DFT results

Q: What does PBEsol give for N6 Na1 P1 Si2 Sr2 (P2_1/c)?
A: The G is 30 GPa and the Young's modulus E is 81 GPa.

Q: What does r2SCAN give for RaMgGe (P4/nmm)?
A: The G is 22 GPa and the Young's modulus E is 54 GPa.